DFT results

r2SCAN+U run on BeNiAl3BO8 (Pmc21) finished: net spin moment = 0.00 μB per atom
r2SCAN+rVV10 run on ordered AgAlTe1.5Se0.5 (No. 5), (001) surface finished: specific surface energy = 0.47 J m-2